Calculated properties

TaNb3Ru2 (Amm2)
functional: vdW-DF3-opt2
energy of mixing ΔE_mix (reference states: Ta2Ru and Nb2Ru, both in space group I4/mmm): -1.927 meV atom⁻¹

intermetallic TaNbRu (Fmm2, No. 42)
functional: RPA@r2SCAN
energy of mixing ΔE_mix (reference states: Ta2Ru and Nb2Ru, both in space group I4/mmm): -1.920 meV atom⁻¹